Calculated properties

compound  space group  system  method  result  experiment
low cristobalite (silicon dioxide)  -  (1 0 1) surface plane, film 8.2 angstroms in thickness  DFT-PBEsol  ionization energy 8.58 eV  SiO2 (amorphous): ionisation energy 9.4 eV
Sc2VAlO6  R3  Si substituting for Al, 1 in 4  DFT-r2SCAN  substitution energy 1.78 eV  -